DFT results

GaAlAsSb (space group P3m1), at 1.5 GPa | DFT (PBE) | average volume per atom: 26 Å^3/atom
SnO (space group P63mc) | rev-vdW-DF2 | E_form: -1.0 eV/atom [expt.: SnO (P4/nmm): formation enthalpy = -68.4 kcal/mol, or -1.48 eV/atom (single crystal, 298 K)]
InTe, ultrathin sheet | WC | electron affinity χ: 3.7 eV
NaGe2N3 (space group Cmc21), -0.75% uniaxial strain along [010] | MACE-MPA-0 (machine-learned potential) | average volume per atom: 13 Å^3/atom
BeCd2S2Se (space group P3m1) | GLLB-SC | computed energy band gap: 2.0 eV
HfTaTi2Si4 (space group Pm) | PET-OMAD-S (machine-learned potential) | Voigt–Reuss–Hill shear modulus: 100.4 GPa | aggregate Young's modulus Y (VRH): 248.5 GPa
Ti3Ru2Al3 (space group Pmm2), uniaxial strain ∥ [100]: -1.6% | DFT (PBE) | DOS near EF (about ±0.2 eV): 0.797 states/eV per atom | spin polarization P close to the Fermi level: -0.31 % | maximum site-projected spin moment: 0.116 Bohr magnetons | strain energy Es: 1.473 meV/atom | σ_uniaxial (tensile > 0): -1.732 GPa
Ge3Si3N8 (space group R3) | DFT (PBEsol) | electron band mass: 0.36 mₑ